r²SCAN+rVV10 shifted to the HSE06 gap gives triclinic C24H30Cl2N6Pd (P-1) a photon energy hν at the 1 per micron onset of direct absorption of 4.87 eV, a calculated absorption threshold measured from the band-gap energy of 0.44 eV, a photon energy hν at the 10 per micron onset of direct absorption of 5.23 eV, an optical absorption coefficient for vertical transitions at a wavelength of 589 nm of 0.00 per μm and a limiting efficiency of a 0.5-micrometre-thick solar cell based on the direct absorption spectrum of 0.0 %.

r2SCAN gives monoclinic Y6BiAs2P3 (C2/m) a σ_abs/V for a small spherical nanoparticle in water at λ = 400–700 nm of 12 μm²/μm³ and a σ_abs/V for a small spherical nanoparticle in water at λ = 700–1350 nm of 4.6 μm²/μm³.

r²SCAN+U+rVV10 gives monoclinic Tl3V2Cl9 (Cm) a volume per atom of 25 Å³ per atom.

r2SCAN gives orthorhombic NdClF2 (Cmcm) an energy separation between the two highest valence bands of 0.53 eV.